DFT results

## Si (Fd-3m), ordered C-for-Si substitution (1 per 16 Si sites), neutral Si15C cell of symmetry F-43m, in shear on (111) along [11-2], other stresses relaxed
r²SCAN results
remark: not checked against measurements; earlier instabilities weren't tested
ideal shear strength (first peak of the true stress): 8.81 GPa
engineering shear strain at the peak stress: 28 %
change in the ideal shear strength from the pure host's: -6.9 %

## AlN (P63mc), ordered Ge-for-Al substitution (1 per 8 Al sites), wurtzite structure, neutral Al7GeN8 cell of symmetry P3m1, in shear on (10-10) along [-12-10], other stresses relaxed
RPBE results
remark: not checked against measurements; earlier instabilities weren't tested
ideal shear strength (first peak of the true stress): 16.1 GPa
engineering shear strain at the peak stress: 24.5 %
change in the ideal shear strength from the pure host's: -10.6 %

## InP (F-43m), ordered C-for-In substitution (1 per 8 In sites), neutral In7CP8 cell of symmetry F-43m, in shear on (111) along [11-2], other stresses relaxed
HSE06 on r2SCAN geometries results
remark: not checked against measurements; a rough estimate, from a coarse k-mesh; earlier instabilities weren't tested
ideal shear strength (estimated at r2SCAN's peak strain): 3.15 GPa

## GaN (P63mc), wurtzite structure, under a constant hydrostatic pressure of 4 GPa, in shear on (0001) along [1-100], other stresses relaxed, stress and strain counted from the hydrostatic state
GGA-PBEsol results
remark: not checked against measurements
ideal shear strength (first peak of the true stress): 19.3 GPa
engineering shear strain at the peak stress: 31.5 %